Simulation summary

## IrPtCo6Si4 in Pm
MACE-MPA-0 (machine-learned potential) results
transverse sound velocity v_t of the polycrystalline aggregate: 2.867 km/s
θ_D^el: 422.6 K

## trigonal Ca3STe2 in No. 164, (11-20) surface plane, film 4.3 angstroms in thickness
DFT-PBEsol results
conduction band minimum below the vacuum level: 2.4 eV

## ZrSeTe, Bi_Se in a sheet, substitution level 1/12
DFT-r2SCAN results
remark: doubtful
work function: 5.3 eV

## tetragonal BaZnSe2 in No. 84, (101) surface plane, film 12.8 angstroms in thickness
EV93 results
conduction band minimum below the vacuum level: 2.8 eV

## tetragonal Zr4IrPt in No. 124, (101) surface plane, film 6.3 angstroms in thickness
SG4 results
work function: 3.7 eV

## rhombohedral Ni3Fe in No. 166, (11-20) surface plane, film 4.9 angstroms in thickness
DFT-PBEsol results
work function: 4.5 eV

## rhombohedral Rb4BeP2 in No. 166, (11-20) surface plane, film 5.7 angstroms in thickness
PET-MAD-S 1.6 (machine-learned potential) results
surface energy per unit area: 0.2 J m-2

## monoclinic Ca4PtAu in No. 15, (001) surface plane, film 5.5 angstroms in thickness
SevenNet-0 (machine-learned potential) results
surface energy per unit area: 0.4 J m-2